Simulation summary

r2SCAN+D3(BJ) predicts that trigonal Hf₃Se₅S (P31m, No. 157) has a harmonic mean of the directional hole effective masses of 0.348 m_0.

PBEsol gives monoclinic Sc₃AlIn₂N₆ (Cm, No. 8) (remark: doubtful) a harmonic mean of the directional hole effective masses of 0.483 m_0.